Compound; System; Functional; Remark; Lower bound on log₁₀(r_TiN(100)/r_SiO2) at 150 °C; Lower bound on log₁₀(r_TiN(100)/r_SiO2) at 250 °C; Lower bound on log₁₀(r_TiN(100)/r_SiO2) at 350 °C; Upper limit of log10 of the uptake rate on TiN(100) over that on SiO2 at 150 °C; Upper limit of log10 of the uptake rate on TiN(100) over that on SiO2 at 250 °C; Upper limit of log10 of the uptake rate on TiN(100) over that on SiO2 at 350 °C
bare TiN(100) versus amorphous SiO2 with 4.1 OH per nm²; "initial uptake of tricarbonyl(trimethylenemethane)ruthenium after the inhibitor trimethoxy(propyl)silane (100 Pa; a full layer wherever it stays), 10 Pa precursor partial pressure"; transition-state theory on rev-vdW-DF2//r2SCAN+rVV10 (no better than guessing on published processes); "this method missed its lab check on sticking probabilities; first steps on ideal surfaces, not a film's selectivity; one patch of a glass that a learned potential made; the limits are for a further step that takes 1 s or no time; the reference surface relaxed to a lower form; the slab has a lower form; this approach missed its lab check on selectivity"; 2.6; -0.4; -2.2; 7.3; 7.9; 8.5